gaseous GeI3⁺, singlet, cation of: triiodogermyl radical; ωB97X-D3(BJ); stockholder (Hirshfeld) charge on Ge 0.38 e; Hirshfeld charge q(I) per atom 0.21 e
gaseous GeH2(CF3)⁺, singlet, cation of: dihydrido(trifluoromethyl)germanium; ωB97X-D3(BJ); stockholder (Hirshfeld) charge on Ge 0.81 e; Hirshfeld charge q(H) per atom 0.05 e; q_Hirshfeld(CF3) 0.09 e
gaseous GeH2(PH3), name: dihydrido(phosphine)germanium; ωB97X-D3(BJ); stockholder (Hirshfeld) charge on Ge -0.06 e; Hirshfeld charge on each terminal H atom bonded to the central Ge -0.10 e; Hirshfeld charge of the phosphine ligand 0.27 e
gaseous GeOCl2, name: dichlorooxogermanium; ωB97X-D3(BJ); stockholder (Hirshfeld) charge on Ge 0.57 e; stockholder (Hirshfeld) charge on O -0.42 e; Hirshfeld charge q(Cl) per atom -0.07 e
gaseous GeF2Br2, name: dibromodifluorogermane; ωB97X-D3(BJ); stockholder (Hirshfeld) charge on Ge 0.52 e; Hirshfeld charge q(F) per atom -0.21 e; Hirshfeld charge q(Br) per atom -0.05 e
gaseous Ge(OH)(hfac)⁻, doublet, anion of: (hexafluoroacetylacetonato)(hydroxo)germanium; ωB97X-D3(BJ); stockholder (Hirshfeld) charge on Ge 0.23 e; Hirshfeld charge on the OH ligand -0.27 e; Hirshfeld charge on the hexafluoroacetylacetonato ligand -0.96 e; net Hirshfeld spin population at the Ge site 0.02; Hirshfeld ρs(OH ligand) 0.01; Hirshfeld spin population on the hexafluoroacetylacetonato ligand 0.97
gaseous GeH2(CF3), name: dihydrido(trifluoromethyl)germanium; ωB97X-D3(BJ); stockholder (Hirshfeld) charge on Ge 0.25 e; Hirshfeld charge q(H) per atom -0.04 e; q_Hirshfeld(CF3) -0.17 e; net Hirshfeld spin population at the Ge site 0.81; unpaired spin population on each hydrogen from Hirshfeld analysis 0.05; sum of Hirshfeld atomic spin populations over the trifluoromethyl ligand 0.09
gaseous GeH3(tBu), name: (tert-butyl)germane; ωB97X-D3(BJ); stockholder (Hirshfeld) charge on Ge 0.26 e; Hirshfeld charge on each terminal H atom bonded to the central Ge -0.07 e; total Hirshfeld charge of the C(CH₃)₃ moiety -0.05 e